Computed values

crystal & symmetry & functional & bulk modulus [GPa] \\
\hline
Li2In2SeS3 & C2 & DFT-PBEsol & 38 \\
CsAgTe & P-6m2 & vdW-DF3-opt2 & 26 \\